DFT results

Crystal & Symmetry & Case & Functional & Mean density of states in a window of roughly ±0.4 eV centred on EF [states/eV per atom] & Total spin magnetic moment of the cell [μB] & max. atomic spin moment ms [μB] \\
\hline
HfCrCN & #123 & point defect Ti_Hf, 1/8 substitution & hybrid DFT (HSE06) & 0.035 & 0.000 & 2.597 \\